{"compound": "an extra Au atom in amorphous Ta75Si25", "system": "relaxed from the largest voids, mean over sites", "method": "r2SCAN meta-GGA", "remark": "a learned potential made the glass", "atoms-in-molecules (AIM) charge on Au at the saddle of the easiest diffusion jump [e]": -1.47, "volume of the Bader basin of Au at the easiest hop's saddle [Å3]": 21.5, "magnetic moment of Au at the saddle point of the lowest-barrier hop [Bohr magnetons]": 0.0, "minimum Au–neighbour separation at the saddle point of the most facile hop [angstrom]": 2.47}
{"compound": "an extra Au atom in amorphous Ta36Si14N50", "system": "relaxed from the largest voids, mean over sites", "method": "r2SCAN meta-GGA", "remark": "a learned potential made the glass", "atoms-in-molecules (AIM) charge on Au at the saddle of the easiest diffusion jump [e]": -0.53, "volume of the Bader basin of Au at the easiest hop's saddle [Å3]": 22.1, "magnetic moment of Au at the saddle point of the lowest-barrier hop [Bohr magnetons]": 0.0, "minimum Au–neighbour separation at the saddle point of the most facile hop [angstrom]": 2.15}
{"compound": "TiSi2 (titanium silicide)", "space_group": "Fddd", "system": "vacancy-mediated gold diffusion, substituting for Si, as a complex with a vacant Si site, axes ordered a < b < c", "method": "r2SCAN meta-GGA", "Bader charge on Au at the saddle point [e]": -1.12, "transition-state gold magnetic moment [Bohr magnetons]": 0.0, "saddle-point relaxation volume [Å3]": 11.3, "shortest Au-Si interatomic distance at the saddle point [angstrom]": 2.57, "shortest Au-Ti interatomic distance at the saddle point [angstrom]": 2.65}
{"compound": "Cu", "space_group": "Fm-3m", "system": "Au on Cu's site at the top of the slip by 1/2[1-10] on (110)", "method": "r2SCAN meta-GGA", "Bader charge on Au at the site closest to the fault plane [e]": -0.54, "nearest-neighbour distance of Au at the site closest to the fault plane [angstrom]": 2.442, "gold Bader net charge away from the fault (bulk-like site) [e]": -0.58, "nearest-neighbor distance of Au far from the fault [angstrom]": 2.593, "V_rel (far from the fault) [Å3]": 7.0}